First-principles data

I5NbZr (P-1), gap: HSE06, wavelength: 589, thickness: 500 by r2SCAN+D4 with independent particles and HSE06's gap, where absorption reaches 1 per μm (remark: by direct transitions alone, 0.15 eV above the indirect gap) → optical absorption edge taken at α = 1 μm⁻¹ 1.59 eV
LaScSe3 (Pnma), gap: HSE06, wavelength: 589, thickness: 500 by r2SCAN+rVV10 with independent particles and HSE06's gap, where absorption reaches 1 per μm → optical absorption edge taken at α = 1 μm⁻¹ 2.41 eV
SrTiF5 (C2/c), gap: HSE06, wavelength: 589, thickness: 500 by r2SCAN with independent particles and HSE06's gap, where absorption reaches 1 per μm (remark: by direct transitions alone, 1.72 eV above the indirect gap) → optical absorption edge taken at α = 1 μm⁻¹ 5.28 eV
BiBr5Ca4 (C2/m), gap: HSE06, wavelength: 589, thickness: 500 by r2SCAN+rVV10 with independent particles and HSE06's gap, where absorption reaches 1 per μm (remark: by direct transitions alone, 0.05 eV above the indirect gap) → optical absorption edge taken at α = 1 μm⁻¹ 1.84 eV
Na2Sr(OH)2S·6H2O (P4mm), gap: HSE06, wavelength: 589, thickness: 500 by r2SCAN+rVV10 with independent particles and HSE06's gap, where absorption reaches 1 per μm → optical absorption edge taken at α = 1 μm⁻¹ 4.25 eV
Ba2LuNbO6 (C2/m), gap: HSE06, wavelength: 589, thickness: 500 by r2SCAN with independent particles and HSE06's gap, where absorption reaches 1 per μm → optical absorption edge taken at α = 1 μm⁻¹ 4.54 eV
K2SnGe2O7 (C2/c), gap: HSE06, wavelength: 589, thickness: 500 by r2SCAN with independent particles and HSE06's gap, where absorption reaches 1 per μm (remark: by direct transitions alone, 0.22 eV above the indirect gap) → optical absorption edge taken at α = 1 μm⁻¹ 4.76 eV
Cl2InTl (Pnma), gap: HSE06, wavelength: 450, thickness: 500 by r2SCAN+rVV10 with independent particles and HSE06's gap, where absorption reaches 1 per μm (remark: by direct transitions alone, 0.39 eV above the indirect gap) → optical absorption edge taken at α = 1 μm⁻¹ 2.53 eV
Bi2OCl2F2 (P-1), gap: HSE06, wavelength: 589, thickness: 500 by r2SCAN+rVV10 with independent particles and HSE06's gap, where absorption reaches 1 per μm (remark: by direct transitions alone, 0.39 eV above the indirect gap) → optical absorption edge taken at α = 1 μm⁻¹ 4.99 eV
Cs2P2Pt (Cmcm), gap: HSE06, wavelength: 589, thickness: 500 by r2SCAN+rVV10 with independent particles and HSE06's gap, where absorption reaches 1 per μm (remark: by direct transitions alone, 0.48 eV above the indirect gap) → optical absorption edge taken at α = 1 μm⁻¹ 1.98 eV
Hg2I3Br (Pmm2), gap: HSE06, wavelength: 589, thickness: 500 by r2SCAN+D3 with independent particles and HSE06's gap, where absorption reaches 1 per μm → optical absorption edge taken at α = 1 μm⁻¹ 2.06 eV
Cd2P2Sr2Te (R-3m), gap: HSE06, wavelength: 589, thickness: 500 by r2SCAN+rVV10 with independent particles and HSE06's gap, where absorption reaches 1 per μm → optical absorption edge taken at α = 1 μm⁻¹ 1.82 eV
Cl13Cu2Rb3Ti2 (Pmm2), gap: HSE06, wavelength: 589, thickness: 500 by r2SCAN+rVV10 with independent particles and HSE06's gap, where absorption reaches 1 per μm → optical absorption edge taken at α = 1 μm⁻¹ 1.36 eV
aragonite-type lanthanum borate, gap: HSE06, wavelength: 589, thickness: 500 by r2SCAN with independent particles and HSE06's gap, where absorption reaches 1 per μm (remark: by direct transitions alone, 0.11 eV above the indirect gap) → optical absorption edge taken at α = 1 μm⁻¹ 6.79 eV
Sc4(SO3)(SO4)5 (P1), gap: HSE06, wavelength: 589, thickness: 500 by r2SCAN with independent particles and HSE06's gap, where absorption reaches 1 per μm → optical absorption edge taken at α = 1 μm⁻¹ 5.34 eV
Rb2NaMoF6 (Fm-3m), gap: HSE06, wavelength: 589, thickness: 500 by r2SCAN with independent particles and HSE06's gap, where absorption reaches 1 per μm (remark: by direct transitions alone, 0.11 eV above the indirect gap) → optical absorption edge taken at α = 1 μm⁻¹ 4.62 eV
LiScSe2 (C2/m), gap: HSE06, wavelength: 589, thickness: 500 by r2SCAN+D4 with independent particles and HSE06's gap, where absorption reaches 1 per μm (remark: by direct transitions alone, 0.87 eV above the indirect gap) → optical absorption edge taken at α = 1 μm⁻¹ 2.30 eV
LuWN3 (R3c), gap: HSE06, wavelength: 589, thickness: 500 by r2SCAN+rVV10 with independent particles and HSE06's gap, where absorption reaches 1 per μm (remark: by direct transitions alone, 0.11 eV above the indirect gap) → optical absorption edge taken at α = 1 μm⁻¹ 2.62 eV
KO6P2Rb (C2), gap: HSE06, wavelength: 589, thickness: 500 by r2SCAN with independent particles and HSE06's gap, where absorption reaches 1 per μm (remark: by direct transitions alone, 0.59 eV above the indirect gap) → optical absorption edge taken at α = 1 μm⁻¹ 7.65 eV
Ag2HgI4 (I-4), gap: HSE06, wavelength: 450, thickness: 500 by r2SCAN+rVV10 with independent particles and HSE06's gap, where absorption reaches 1 per μm → optical absorption edge taken at α = 1 μm⁻¹ 2.24 eV
LiMnO4V (Cmcm), gap: HSE06, wavelength: 589, thickness: 500 by r2SCAN+U with independent particles and HSE06's gap, where absorption reaches 1 per μm (remark: by direct transitions alone, 0.09 eV above the indirect gap) → optical absorption edge taken at α = 1 μm⁻¹ 3.62 eV
Bi2GeO8Te (P-1), gap: HSE06, wavelength: 589, thickness: 500 by r2SCAN with independent particles and HSE06's gap, where absorption reaches 1 per μm (remark: by direct transitions alone, 0.32 eV above the indirect gap) → optical absorption edge taken at α = 1 μm⁻¹ 4.43 eV
rhombohedral LaGaO3 (R-3c), gap: HSE06, wavelength: 589, thickness: 500 by r2SCAN with independent particles and HSE06's gap, where absorption reaches 1 per μm (remark: by direct transitions alone, 0.19 eV above the indirect gap) → optical absorption edge taken at α = 1 μm⁻¹ 5.66 eV
beta-manganese pyrovanadate (C2/m), gap: HSE06, wavelength: 589, thickness: 500 by r2SCAN+U with independent particles and HSE06's gap, where absorption reaches 1 per μm → optical absorption edge taken at α = 1 μm⁻¹ 2.25 eV
Ag2BaSe4Si (I222), gap: HSE06, wavelength: 589, thickness: 500 by r2SCAN+rVV10 with independent particles and HSE06's gap, where absorption reaches 1 per μm (remark: by direct transitions alone, 1.36 eV above the indirect gap) → optical absorption edge taken at α = 1 μm⁻¹ 2.58 eV
Ba2CrRuO6 (Fm-3m), gap: own, wavelength: 589, thickness: 500 by r2SCAN+U with independent particles and r2SCAN+U's gap, where absorption reaches 1 per μm (remark: by direct transitions alone, 0.40 eV above the indirect gap) → optical absorption edge taken at α = 1 μm⁻¹ 1.54 eV
Hf2Br6Cl (C2), gap: HSE06, wavelength: 589, thickness: 500 by r2SCAN+rVV10 with independent particles and HSE06's gap, where absorption reaches 1 per μm (remark: by direct transitions alone, 0.06 eV above the indirect gap) → optical absorption edge taken at α = 1 μm⁻¹ 1.70 eV
Ba2BiH (P4/nmm), gap: HSE06, wavelength: 589, thickness: 500 by r2SCAN+rVV10 with independent particles and HSE06's gap, where absorption reaches 1 per μm → optical absorption edge taken at α = 1 μm⁻¹ 1.11 eV
MgCdSi2P4 (Pc), gap: HSE06, wavelength: 589, thickness: 500 by r2SCAN with independent particles and HSE06's gap, where absorption reaches 1 per μm (remark: by direct transitions alone, 0.48 eV above the indirect gap) → optical absorption edge taken at α = 1 μm⁻¹ 2.83 eV
Ca2K3Se8Y3 (Pm), gap: HSE06, wavelength: 589, thickness: 500 by r2SCAN+rVV10 with independent particles and HSE06's gap, where absorption reaches 1 per μm → optical absorption edge taken at α = 1 μm⁻¹ 2.98 eV
ClInLa2Se4 (Pbam), gap: HSE06, wavelength: 589, thickness: 500 by r2SCAN+rVV10 with independent particles and HSE06's gap, where absorption reaches 1 per μm (remark: by direct transitions alone, 0.25 eV above the indirect gap) → optical absorption edge taken at α = 1 μm⁻¹ 1.83 eV
Cl2I2Ta (Immm), gap: G0W0, wavelength: 450, thickness: 500 by r2SCAN+rVV10 with independent particles and G0W0's gap, where absorption reaches 1 per μm (remark: 0.59 eV above the gap) → optical absorption edge taken at α = 1 μm⁻¹ 2.90 eV